DFT results

Compound, Symmetry, Method, Result
Ba2Al2Se5, Pbca, "the study of doping limits (r2SCAN+rVV10, against HSE06's band edges)", "p-type Fermi level limit above Ev -0.03 eV; n-type pinning energy below the CBM 0.59 eV; higher of the two doping limits, each measured into the gap from its band edge 0.59 eV"
YZnAsO, P4/nmm, "the study of doping limits (r2SCAN, against HSE06's band edges)", p-type Fermi level limit above Ev -0.56 eV; n-type pinning energy below the CBM 0.88 eV